{"formula": "CH3CNHCH2* dissociation to CH3CNHCH* + H* at the (10-15) surface of ruthenium", "xc": "harmonic transition-state theory on RPBE//rev-vdW-DF2", "base-10 logarithm of the forward reaction rate constant in s⁻¹ at 200 °C": 6.0, "base-10 logarithm of the forward reaction rate constant in s⁻¹ at 300 °C": 7.3, "base-10 logarithm of the forward reaction rate constant in s⁻¹ at 400 °C": 8.2, "log10 kb (s⁻¹ per site, unit coverages) at 300 °C": 6.0}
{"formula": "the reaction MoO(OH)Br2* + H* → MoOBr2* + H2O* on Mo(111)", "xc": "harmonic transition-state theory on rev-vdW-DF2", "remark": "this method missed its lab check on barriers; the barrier may be far too high, as the path may not begin at the reactant's lowest pose; only an estimate, as no saddle converged; further bonds break past the saddle", "log10 of the forward rate constant in site⁻¹ s⁻¹ at 200 °C and unit coverages": 1.5, "log10 of the forward rate constant in site⁻¹ s⁻¹ at 300 °C and unit coverages": 3.7, "log10 of the forward rate constant in site⁻¹ s⁻¹ at 400 °C and unit coverages": 5.2, "log10 kb (s⁻¹ per site, unit coverages) at 300 °C": 10.5}
{"formula": "the reaction CHCHCHCO* + O* → CCHCHCO* + OH* on Rh(111)", "xc": "harmonic transition-state theory on RPBE//rev-vdW-DF2", "log10 of the forward rate constant in site⁻¹ s⁻¹ at 200 °C and unit coverages": 0.4, "log10 of the forward rate constant in site⁻¹ s⁻¹ at 300 °C and unit coverages": 2.7, "log10 of the forward rate constant in site⁻¹ s⁻¹ at 400 °C and unit coverages": 4.3, "log10 kb (s⁻¹ per site, unit coverages) at 300 °C": 2.6}